CTe2 (space group Pbcn), -2.4% biaxial strain in the (001) plane by HSE06+D3 → calculated smallest direct gap 1.403 eV, m_h* (harmonic average over directions) 0.427 m₀